ordered Mg<sub>0.25</sub>Hg<sub>0.125</sub>Zn<sub>0.625</sub>Se (P3m1, no. 156); HSE06; min. optical phonon freq. at Γ (imag. as negative): 18.74 cm^-1
MgAl2O4 spinel (Fd-3m), -4.5% uniaxial strain along [111], other dimensions held; MGGAC; computed electronic band gap: 6.82 eV
IrAl<sub>5</sub> (Pmmm, no. 47); HSE06; computed electronic band gap: 0.00 eV
Ti<sub>2</sub>Se (P6<sub>3</sub>/mmc, no. 194), under biaxial strain of -3.6% in the (0001) plane, other dimensions fixed; WC; near-Fermi-level density of states (DOS, window half-width ≈ 0.2 eV): 0.532 states/eV per atom
TiRuIrAl (F-43m); PET-OMat-S (machine-learned potential); E<sub>form</sub>: -0.96 eV/atom
AuZn4 (I4/mmm); PBEsol; incompressibility: 105 GPa
ZrCo3B (Pm-3m); LDA; volume per atom: 10.9 Å³/atom
CdGe<sub>2</sub>SiP<sub>4</sub> (Fmm2, no. 42); PBEsol (remark: without LO-TO splitting); maximum zone-center phonon frequency (no LO-TO splitting): 478 cm^-1